Computed values

Formula & System & Method & Result \\
\hline
gaseous GeF4(py)⁻ & doublet, anion of: tetrafluoro(pyridine)germanium & ωB97X-D3(BJ) & min. Ge-F distance (centre to ligand) 1.755 Å; longest centre–ligand distance r_max(Ge–F) 1.793 Å; Ge–N separation 1.885 Å; smallest angle between two Ge–F bonds at the same Ge atom 89 °; max. bond angle F-Ge-F 176 °; smallest F–Ge–N bond angle 92 ° \\
gaseous GeF4(OH2) & - & PBE0-D3(BJ) & shortest Ge–F bond distance between the central atom and a ligand 1.694 Å; longest Ge–F distance from central atom to ligand 1.709 Å; r(Ge-O) between the central atom and the ligand 2.259 Å; intrinsic atomic orbital (IAO) charge of the central Ge atom 1.98 e; Bader partial charge on the Ge centre 2.73 e \\